At the r2SCAN on HSE06 geometries level, the Sn–Nb complex (Sn_{Hf}–Nb_{Hf}) in baddeleyite-type HfO2 (charge -2, spin 1/2, about C1 symmetry, nucleus: Nb with 7 O at 1.95 to 2.28 Å, part of the defect and with the most spin) (remark: not checked against measurements) shows a CQ(⁹³Nb) of -97.8 MHz.
According to HSE, indium on the phosphorus site near the Al2O3/indium-terminated InP(001) interface (7.8 Å into the InP from interface 2, the lower cation-terminated (001) face of InP against Al2O3, at a site bonded to 4 In) (remark: one site in one model; a metastable level; includes a wider rearrangement of the stack; this method missed its lab check; includes rebonding) has a vertical charge transition level above the InP VBM (charge +3 → +2) of 0.62 eV, a relaxation energy after the vertical transition from charge +3 to +2 of 0.53 eV, a vertical charge transition level above the InP VBM (charge +2 → +3) of -0.28 eV, a relaxation energy after the vertical transition from charge +2 to +3 of 0.37 eV and an offset ΔQ of the potential energy minima in the configuration coordinate diagram, +3/+2 of 12.9 amu^½ Å.
According to rev-vdW-DF2, the reaction Rh(C2H4)2(acac)* → Rh(C2H4)(acac)* + C2H4* on Rh(211) precovered with 7.9 NH per nm² (1.78 nm² cell, acac: acetylacetonate) (remark: this method missed its lab check on clean surfaces' barriers; a lower path, on which other bonds change too, may exist; it binds differently on the clean surface) has an ETS(covered) − ETS(clean), both relative to the gas phase of 2.99 eV.
At the r2SCAN+rVV10 level, the Ba5Zr4O13 member of the Ruddlesden-Popper homologous series (stress-free, space group Ccce, the ideal Ruddlesden-Popper cell's axes a ≤ b) (remark: its symmetry isn't settled) shows a lattice parameter along the a axis of 4.193 Å, a unit-cell edge length b of 4.193 Å, a length of lattice vector c of 38.561 Å and a volume per f.u. of 339.04 Å³.
At the HSE06-D3(BJ)//r2SCAN+rVV10 level, the etch step (*O)3Si(OSi(CH3)3) + H2O(g) → (*O)3Si(OH) + Si(CH3)3(OH)(g) (H2O replacing OSi(CH3)3) on silylated a-SiO2 (OSiMe3: 2.1 nm⁻², OH: 2.1 nm⁻²) (initial d(Si-O) = 1.59, 1.61, 1.65, 1.65 Å at the reacting Si, 1.59 Å bond broken, cell area 1.45 nm²) (remark: r2SCAN+rVV10 missed its lab check on barriers; one patch of a glass that a learned potential made; one site of one small amorphous model) shows a forward barrier from the adsorbed state of 1.27 eV, a TS energy relative to isolated reactants of 0.96 eV, an Ea,rev (from adsorbed products) of 1.16 eV and an effective activation energy Ea,eff (largest rise from any state to any subsequent state, desorption included) of 1.27 eV.
According to rev-vdW-DF2 on r2SCAN+rVV10 geometries, individual V atom on a free-standing 1H-MoSe2 monolayer in which O occupies one Se site of the upper Se plane (remark: the same calculation in r2SCAN+rVV10 missed its lab check) has a transition-state energy for penetration relative to the free atom of -1.12 eV and an energy difference between the penetration transition state and an adatom on the pristine sheet, positive if the transition state is higher of 1.04 eV.
According to RPBE//r2SCAN+rVV10, the reaction N-H* + N-Si(SiCl3)Cl2* → (N)2Si(SiCl3)Cl* + HCl (later ligand exchange; following N-H* + Si2Cl6 → N-Si(SiCl3)Cl2* + HCl; the grafted Si is bonded to one NH of the surface; SiCl3 = trichlorosilyl) on β-Si3N4(0001) with 6.0 surface NH2 and 6.0 surface NH species per square nanometre (1.50 nm² supercell) (remark: r2SCAN+rVV10 missed its lab check on barriers; may be largely strain; other bonds change too; the saddle may be that of another motion) has a backward barrier, largest climb from a minimum to a saddle of 0.58 eV.
At the HSE06 on r2SCAN geometries level, Zn-doped cubic BN (F-43m) with 1.56% of the B sites substituted (1.3×10²¹ cm⁻³) (periodic neutral impurities, r2SCAN lattice of the undoped host, spin-orbit coupling neglected) (remark: not checked against measurements; its carriers are neither clearly free nor bound) shows a CBM shift upon doping, with host-core alignment of 0.056 eV, an unfolded weight at the conduction band edge Ec of 98 % and a zinc character of the conduction band edge of 2.1 %.